formula	case	theory	remark	result
Cu at the Σ3 STGB (boundary plane (111), tilt axis [1-10]) in bcc Mo	solute in place of Mo, solute density per area 2.91 nm⁻²	r²SCAN + Landauer transport	this method missed its lab check on pure metals' clean boundaries; may not be converged	specific resistance added to the clean boundary's 0.027 fΩ m²; specific resistance 0.813 fΩ m²; mean electron reflection probability 49.6 %; Landauer conductance per area 0.6098 ×10¹⁵ S/m²
Ru at the Σ5 (210)[001] symmetric tilt grain boundary in fcc Cu	solute in place of Cu, solute density per area 7.0 nm⁻²	r²SCAN + Landauer transport	this method missed its lab check on pure metals' clean boundaries; what a magnetic solute adds depends strongly on the functional; the functionals differ on the solute's moment; may not be converged	specific resistance added to the clean boundary's 0.489 fΩ m²; specific resistance 0.631 fΩ m²; mean electron reflection probability 42.2 %; Landauer conductance per area 0.6692 ×10¹⁵ S/m²
O guest atom in an interstitial hole of the asymmetric 77° (9 -5 -4 -3)/(-3 8 -5 -7) grain boundary of A3 (hcp) Ru	MLIP stability rank 10/116 (rank 1 most stable), solute coverage 1.09 atoms/nm²	r²SCAN + Landauer transport	this method missed its lab check on pure metals' clean boundaries	specific resistance added to the clean boundary's 0.027 fΩ m²; specific resistance 0.731 fΩ m²; mean electron reflection probability (incident from the (9 -5 -4 -3) grain) 52.0 %; mean electron reflection probability (incident from the (-3 8 -5 -7) grain) 55.6 %; Landauer conductance per area 0.7360 ×10¹⁵ S/m²